Task: estimate the r2SCAN+U shifted to the HSE06 gap result for Cs2Mn(AsO4)(CO3) [P21/m].
Answer: direct absorption edge (α = 1 μm⁻¹) 3.62 eV, computed excess of the optical onset over the energy gap 0.10 eV, direct absorption edge (α = 10 μm⁻¹) 4.01 eV, 589 nm absorption coefficient due to k-conserving transitions 0.00 per μm and ideal solar cell efficiency η (thickness L = 0.5 μm, direct absorption) 0.8 %

Q: What does r2SCAN + SOC give for Ga2MgO6Ti [R3, rhombohedral]?
A: The SOC-induced valence-band spin splitting is 19 meV and the conduction-electron spin splitting is 0.00 meV.

Q: What does r2SCAN+U+rVV10 give for F6InSbV [P3, trigonal]?
A: The nearest-neighbour bond length d(Sb–F) is 2.03 angstrom, the nearest-neighbour bond length d(V–F) is 2.04 angstrom and the nearest-neighbour bond length d(In–F) is 2.44 angstrom.

Task: estimate the DFT-r2SCAN result for AlGe4La2Zn3 [P-4m2, tetragonal].
Answer: maximum ρλ over the transport axes 88.2 ×10⁻¹⁶ Ω m²

Task: estimate the DFT-r2SCAN result for CuMnPd6 [Fm-3m, cubic].
Answer: elastic stiffness constant C11 206 GPa, elastic stiffness constant C12 151 GPa and elastic stiffness constant C44 75.3 GPa

Task: estimate the r2SCAN+rVV10 result for C10H18CdN4O8 [C2/m, monoclinic].
Answer: V/N 8.8 Å^3/atom

Task: estimate the DFT-r2SCAN result for zircon-type ZrSiO4.
Answer: bandgap pressure coefficient α_P 27.8 meV/GPa, computed bandgap volume deformation potential α_V -6.21 eV, computed logarithmic volume derivative of the minimum direct bandgap -7.71 eV and bulk modulus B 223 GPa
In the lab, it shows a bulk modulus of 227.98 GPa (zircon, single crystal, 298 K, adiabatic, Hill average from single-crystal elastic constants, ultrasonic pulse).

Task: estimate the DFT-r2SCAN result for SrMgIn2Ga2 [P-3m1].
Answer: real permittivity ε′ at 633 nm -16 and imaginary part of the dielectric function at 633 nm 28

Task: estimate the DFT-r2SCAN result for In4PtRhSc2 [Amm2, orthorhombic].
Answer: electronic DOS at the Fermi energy 0.52 per eV per atom

Q: What does r2SCAN+rVV10 give for Cs4AgSb2Cl12 [R-3m]?
A: The hyperbolic bandwidth is 0.00 eV and the average interband ε₂ between 800 and 2500 nm is 2.3.

Q: What does DFT-r2SCAN give for HoLi2S4Sb [P2/m, monoclinic]?
A: The energy offset between the first and second valence bands is 1.53 eV.

Task: estimate the DFT-r2SCAN result for N3Na4Os [Cc, monoclinic].
Answer: Os 5d PDOS per atom integrated over occupied states 5.7, centroid of the occupied Os 5d PDOS (E_VBM = 0) -4.72 eV, N 2p PDOS per atom integrated over occupied states 4.3 and centroid of the occupied N 2p PDOS (E_VBM = 0) -3.74 eV

Q: What does r2SCAN+rVV10 give for K2CuBr2Cl2 [Cmmm]?
A: The energy above hull (E_hull) is 17 meV/atom, the crystal binding energy relative to isolated atoms is 3.13 eV/atom and the ρ is 2.94 g/cm3.

Task: estimate the DFT-r2SCAN result for AuGa2Sc5 [I4/mcm, tetragonal].
Answer: interband ε_2 at 0.5 eV 69, interband ε_2 at 0.75 eV 57, interband ε_2 at 1 eV 41, interband ε_2 at 1.25 eV 30, interband ε_2 at 1.5 eV 24 and interband ε_2 at 2 eV 11

Q: What does DFT-r2SCAN give for Rh2RuTi3 [P4/mmm, tetragonal]?
A: The nearest-neighbour bond length d(Ti–Rh) is 2.66 angstrom and the nearest-neighbour bond length d(Ti–Ru) is 2.66 angstrom.

Task: estimate the DFT-r2SCAN result for BaPdAg2Ga4 [R-3m].
Answer: Ba 5d contribution to N(E_F) in states per eV per Ba atom 0.61, Pd 4d contribution to N(E_F) in states per eV per Pd atom 0.24, Ag 4d contribution to N(E_F) in states per eV per Ag atom 0.077, Ga 4s contribution to N(E_F) in states per eV per Ga atom 0.065 and Ga 4p contribution to N(E_F) in states per eV per Ga atom 0.44